According to r2SCAN+D3(BJ)-ATM+SOC, orthorhombic intermetallic TaNbRu (Fmm2) has a mixing enthalpy with respect to I4/mmm Ta2Ru and I4/mmm Nb2Ru of 0.117 meV per atom.